Crystal, Space group, System, Theory, Result
Pd₅AuIn₄, P4/mmm, "neutral palladium monovacancy (next to 4 Au, 4 In and 6 Pd), 40 atoms/cell", DFT-r2SCAN, mean outward shift of the defect site's first shell of neighbours -0.054 Å; largest shift of a host atom 0.126 Å
MgCoCrS₄, Imma, -, PBEsol+SOC, "largest spin moment on one atom 2.776 μB; largest orbital moment on one atom, in size 0.021 μB"